DFT results

crystal; system; method; remark; mean N-Si ICOHP (added N bonded to 2 Si and 1 Ti) [eV]; mean N-Si bond order ICOBI (added N bonded to 2 Si and 1 Ti); mean N-Ti ICOHP (added N bonded to 2 Si and 1 Ti) [eV]; mean N-Ti bond order ICOBI (added N bonded to 2 Si and 1 Ti)
a rearranged form of bare C54-TiSi2(001), after adsorbing 11.5 N per nm²; 1.57 nm² cell; r2SCAN+rVV10; "a rebuilt layer, which a real surface needn't reach; from a provisional projection"; -8.52; 0.85; -3.88; 0.70